First-principles data

formula	symmetry	system	functional	remark	result
Ti₈In (001)	I4/mmm	7.8 Å film	HISS	-	density of states within about 0.2 eV of the Fermi level 0.666 states/eV per atom
Zr₂TiAl	Fm3̄m	-	PBEsol	-	density of states within about 0.2 eV of the Fermi level 1.253 states/eV per atom; mean Fermi velocity 2.049 10⁵ m/s; spin polarisation near the Fermi level 14.23 %; largest spin moment on one atom 1.086 μB
BaIr₄Si₄	I4/m	-	HSE06	-	density of states within about 0.2 eV of the Fermi level 0.262 states/eV per atom
TiTaW₂ (010)	Imm2	9.0 Å film	WC	-	density of states within about 0.2 eV of the Fermi level 1.035 states/eV per atom
oP10-chromium tetraboride (001)	-	4.2 Å film	HSE06	-	density of states within about 0.2 eV of the Fermi level 0.188 states/eV per atom; spin polarisation near the Fermi level -12.49 %; largest spin moment on one atom 2.347 μB
Ga₃Al₂N₂Sb₃	Cm	-	vdW-DF3-opt2	-	density of states within about 0.2 eV of the Fermi level 0.104 states/eV per atom
HfSeTe	P3̄m1	-	rev-vdW-DF2	-	density of states within about 0.2 eV of the Fermi level 0.213 states/eV per atom
EuPtGe (001)	P2₁3	12.9 Å film	HISS	-	density of states within about 0.2 eV of the Fermi level 0.359 states/eV per atom; spin polarisation near the Fermi level 6.21 %; largest spin moment on one atom 6.981 μB
Au₂Al	-	(110) film, about 8 Å thick, with Mg for the outermost Al	HSE06	doubtful	density of states within about 0.2 eV of the Fermi level 0.260 states/eV per atom
SrMgTiPt₂ (100)	I4̄m2	4.3 Å film	PBEsol	-	density of states within about 0.2 eV of the Fermi level 1.090 states/eV per atom
Hf₃Ta₂Se₁₀	C2/m	sheet, 2 layers	rVV10	-	density of states within about 0.2 eV of the Fermi level 0.371 states/eV per atom
Ta4WMo	-	(110) film, about 9 Å thick	HSE06	-	density of states within about 0.2 eV of the Fermi level 0.647 states/eV per atom
LaRhNiSnSb (100)	P4/nmm	6.6 Å film	SG4	doubtful	density of states within about 0.2 eV of the Fermi level 0.812 states/eV per atom
VSb3Se8	R-3m	sheet, 1 layer	rVV10	-	density of states within about 0.2 eV of the Fermi level 0.455 states/eV per atom; largest spin moment on one atom 1.012 μB
PtCu₃ (0001)	P6₃/mmc	10.6 Å film	r2SCAN+SOC	doubtful	density of states within about 0.2 eV of the Fermi level 0.412 states/eV per atom
Hf₃Mo₂Pd (010)	Cmmm	6.9 Å film	HSE06	-	density of states within about 0.2 eV of the Fermi level 0.800 states/eV per atom
Mg₂Co₃Ga	-	(10-10) film, about 8 Å thick (on the ordered crystal's own axes), with Cu for the outermost Co	PBEsol	-	density of states within about 0.2 eV of the Fermi level 0.846 states/eV per atom; spin polarisation near the Fermi level -37.63 %; largest spin moment on one atom 1.348 μB
Rh2Ga2Ge	P-3m1	-	HSE06	-	density of states within about 0.2 eV of the Fermi level 0.351 states/eV per atom
HfTi₂VSe₈	P2/m	sheet, 2 layers	rVV10	-	density of states within about 0.2 eV of the Fermi level 0.438 states/eV per atom; spin polarisation near the Fermi level 74.04 %; largest spin moment on one atom 1.214 μB
Nb₅Mo₄Fe	P4/mmm	-	HISS	-	density of states within about 0.2 eV of the Fermi level 0.516 states/eV per atom; spin polarisation near the Fermi level -0.54 %; largest spin moment on one atom 2.730 μB
niobium (Nb)	Fd3̄m	(111) surface plane, 6.6 Å film	HSEsol	-	density of states within about 0.2 eV of the Fermi level 0.613 states/eV per atom
TaAu	-	(101) film, about 12 Å thick ({111} on the underlying cubic axes), with Nb for the outermost Ta	GAM	-	density of states within about 0.2 eV of the Fermi level 0.880 states/eV per atom
platinum monoboride (PtB)	P3̄m1	(112̄0) surface plane, 6.1 Å film	r²SCAN	-	density of states within about 0.2 eV of the Fermi level 0.250 states/eV per atom
HfMoSi	P6̄2m	-	HSEsol	-	density of states within about 0.2 eV of the Fermi level 0.770 states/eV per atom